Computed values

1. Co₂RbCsO₄ (I-4), neutral v_{O} center: r2SCAN+U vacancy-induced Δμ_tot 0.00 μB
2. AlCaB₃O₇ (Cmme), neutral v_{B} center: r²SCAN vacancy-induced Δμ_tot 1 μB
3. NbAlBa₂O₆ (Fm-3m), neutral v_{O} center: r²SCAN vacancy-induced Δμ_tot 0.00 μB